Calculated properties

* 2H-WS2 (P63/mmc) with V on 12.5% of the W sites (2.3×10²¹ cm⁻³), bulk layered crystal, periodic array of neutral dopants, at the undoped r2SCAN+rVV10 lattice, no spin-orbit coupling: TASK on r²SCAN+rVV10 geometries (remark: not checked against measurements) shift on doping of the lowest level into which the valence band edge splits (minority spin) -0.811 eV, spectral weight of the lowest level into which the valence band edge splits (minority spin) 10 %, shift on doping of the second-lowest level into which the valence band edge splits (minority spin) 0.307 eV, spectral weight of the second-lowest level into which the valence band edge splits (minority spin) 89 %